Computed values

Formula, Symmetry, Functional, Mean bond length at the Sn site for 12-fold coordination [Å]
titanium gallium tin germanide (Ti2GaSnGe2), P1, DFT (r2SCAN), 2.955
intermetallic CoAu5InSn, Pm, DFT-PBEsol, 2.920
intermetallic Ni5In2Sn, Cmmm, DFT (r2SCAN), 2.761